GGA-PBE run on Er3Pd2Al3Ge (P-62m, hexagonal) finished: enthalpy of formation = -0.75 eV per atom
GGA-PBE run on VMnSi4 (P4/mmm) finished: enthalpy of formation = -0.38 eV per atom
GGA-PBE run on Lu3GaN (Pm-3m, cubic) finished: enthalpy of formation = -0.95 eV per atom
optB86b-vdW run on Ca2PdBr2 (P-3m1, trigonal) finished: enthalpy of formation = -1.40 eV per atom
r²SCAN+rVV10 run on CuScS2 (R-3m, rhombohedral) finished: enthalpy of formation = -1.37 eV per atom
r²SCAN run on Ac2AgHg (Fm-3m, cubic) finished: enthalpy of formation = -0.42 eV per atom
r²SCAN run on Hf6Pt16Si7 (Fm-3m, cubic) finished: enthalpy of formation = -1.00 eV per atom
r²SCAN run on LaPt (P63/mmc, hexagonal) finished: enthalpy of formation = -1.22 eV per atom; vs expt.: LaPt (Cmcm): formation enthalpy -199 kJ/mol, or -1.03 eV/atom (298 K, high temperature calorimetry)
r²SCAN run on sodium hydroxide (P63/mcm, hexagonal) finished: enthalpy of formation = -1.41 eV per atom; vs expt.: NaOH (Cmcm): formation enthalpy -425.61 kJ/mol (298.15 K)
HSE06 run on Cu2SnCl6 (R-3, rhombohedral) finished: enthalpy of formation = -0.85 eV per atom
r²SCAN run on RuPdAl2 (Fm-3m) finished: enthalpy of formation = -0.85 eV per atom
r²SCAN+rVV10 run on Hg3Au2S4 (C2/c, monoclinic) finished: enthalpy of formation = -0.14 eV per atom
r²SCAN run on KBeNbO4 (P63, hexagonal) finished: enthalpy of formation = -2.73 eV per atom
r²SCAN+rVV10 run on LiAuI4 (C2/c, monoclinic) finished: enthalpy of formation = -0.45 eV per atom
r²SCAN run on Ca2TiO4 (Fd-3m, cubic) finished: enthalpy of formation = -3.30 eV per atom
r²SCAN run on W4Co11Al5 (I4/m) finished: enthalpy of formation = -0.22 eV per atom